First-principles data

formula & space group & functional & volume [Å³/atom] \\
\hline
LaPu2O6 & Cm & r2SCAN+U & 13.6 \\